Simulation summary

According to r²SCAN+U, with Eu²⁺ and U = 5 eV, Eu₄CaN₃ in R3m, no. 160 (U: 5, valence: 2) has a band gap calculated using r²SCAN+U with explicit 4f electrons of 0.00 eV.

According to r²SCAN+U, with Eu²⁺ and U = 5 eV, Cu₂EuGe₂ in I4/mmm, no. 139 has a band gap calculated using r²SCAN+U with explicit 4f electrons of 0.00 eV.

According to r²SCAN+U, with Eu²⁺ and U = 5 eV, EuB2O3F2 in P31m has a band gap calculated using r²SCAN+U with explicit 4f electrons of 5.01 eV.

According to r²SCAN+U, with Eu²⁺ and U = 5 eV, Eu(OH)2 in P-3m1 has a band gap calculated using r²SCAN+U with explicit 4f electrons of 1.16 eV.

At the r²SCAN+U, with Eu²⁺ and U = 5 eV level, Eu₂SiSe₄ in P2₁, no. 4 shows a band gap calculated using r²SCAN+U with explicit 4f electrons of 2.19 eV.

At the r²SCAN+U, with Eu²⁺ and U = 5 eV level, EuBeSiO4 in I-4 shows a band gap calculated using r²SCAN+U with explicit 4f electrons of 3.19 eV.

According to r²SCAN+U, with Eu²⁺ and U = 5 eV, Eu₂HF₄ in R3̄m, no. 166 has a band gap calculated using r²SCAN+U with explicit 4f electrons of 2.50 eV.

At the r²SCAN+U, with Eu²⁺ and U = 5 eV level, EuLiCl₃ in Cmcm, no. 63 shows a band gap calculated using r²SCAN+U with explicit 4f electrons of 3.31 eV.

At the r²SCAN+U, with Eu²⁺ and U = 5 eV level, cubic perovskite EuCsCl₃ shows a band gap calculated using r²SCAN+U with explicit 4f electrons of 3.37 eV.

According to r²SCAN+U, with Gd³⁺ and U = 5 eV, GdN₃H₆ in R3̄c, no. 167 (U: 5, valence: 3) has a band gap calculated using r²SCAN+U with explicit 4f electrons of 3.70 eV.

At the r²SCAN+U, with Eu²⁺ and U = 5 eV level, Ta₃Eu₂RbO₁₀ in P4/mmm, no. 123 shows a band gap calculated using r²SCAN+U with explicit 4f electrons of 0.61 eV.